Simulation summary

GeI$_{2}$/HfS$_{3}$ heterobilayer by r2SCAN+rVV10 => E$_{bind}$ 13.11 meV/Å², interface spacing 3.564 Å, interface dipole -0.009 eV